{"formula": "non-crystalline In–Ga–Zn oxide with [In]:[Ga]:[Zn] = 1:4:1", "case": "Ga atom (neighbours O at 1.77, 1.80 and 1.82 Å; nearest metal Zn at 3.12 Å; 2.39 Å from the defect) at an O vacancy (charge +2; the missing O was bonded to 1 In, 1 Ga and 1 Zn; nearest metals Ga at 2.4 Å, Zn at 2.6 Å, In at 2.6 Å, Ga at 2.8 Å and Ga at 2.9 Å)", "xc": "LAK on r2SCAN geometries", "remark": "such values missed their lab check; a learned potential made the glass", "quadrupole coupling C_Q of ⁷¹Ga [MHz]": 62.4, "field-gradient asymmetry η": 0.22}
{"formula": "amorphous ternary oxide containing indium and gallium in a mole ratio of 1 to 5", "case": "Ga atom (neighbours O at 1.81, 1.82, 1.89 and 1.95 Å; nearest metal In at 3.16 Å; 2.56 Å from the defect) at interstitial H (charge +1; as a hydroxyl; nearest metals Ga at 2.4 Å, Ga at 2.5 Å, Ga at 2.6 Å, In at 2.8 Å and Ga at 2.8 Å)", "xc": "r²SCAN", "remark": "such values missed their lab check; a learned potential made the glass", "quadrupole coupling C_Q of ⁷¹Ga [MHz]": -26.5, "field-gradient asymmetry η": 0.76}
{"formula": "amorphous ternary oxide containing gallium and zinc in a mole ratio of 5 to 1", "case": "Ga atom (bonded to 4 O; to 5 O without the defect; 1.82 Å from the defect) at an O vacancy (charge +2; the missing O was bonded to 3 Ga; nearest metals Ga at 1.8 Å, Ga at 2.4 Å, Ga at 2.6 Å, Ga at 2.9 Å and Ga at 3.3 Å)", "xc": "HSE06 on r2SCAN geometries", "remark": "such values missed their lab check; a learned potential made the glass; includes a lasting rearrangement of the glass; the sign means little, as η is near 1", "quadrupole coupling C_Q of ⁷¹Ga [MHz]": 10.8}
{"formula": "amorphous ternary oxide containing gallium and zinc in a mole ratio of 2 to 1", "case": "Ga atom (bonded to 5 O; to 4 O without the defect; 3.35 Å from the defect) at interstitial H (charge -1; as H on metal; nearest metals Ga at 1.6 Å, Zn at 1.8 Å, Zn at 3.0 Å, Ga at 3.4 Å and Ga at 3.4 Å)", "xc": "r²SCAN", "remark": "such values missed their lab check; a learned potential made the glass; usually not the lowest form at this charge", "quadrupole coupling C_Q of ⁷¹Ga [MHz]": 12.0, "field-gradient asymmetry η": 0.15}
{"formula": "amorphous ternary oxide containing indium and gallium in a mole ratio of 1 to 2", "case": "Ga atom (bonded to 5 O at 1.90 to 1.99 Å), undefected host, quenched structure no. 6", "xc": "HSE06 on r2SCAN geometries", "remark": "such values missed their lab check; a learned potential made the glass", "quadrupole coupling C_Q of ⁷¹Ga [MHz]": 19.5}